crystal, space group, theory, computed fundamental gap from G0W0 without electron–hole interaction [eV]
cubic CaHfF6, Fm-3m, "G0W0@r2SCAN, before the exciton", 11.93
GaBP2O8, I-4, "G0W0@r2SCAN, before the exciton", 9.32